| Compound | Symmetry | Case | Method | Average nearest-neighbor distance [angstrom] | Distance between the outermost atomic planes [angstrom] | Average interlayer spacing [angstrom] |
|---|---|---|---|---|---|---|
| 3R-WS$_{2}$ | R3m, no. 160 | free-standing 2D crystal, 2 ML | PBE+D3(BJ) | 2.409 | 9.221 | 6.069 |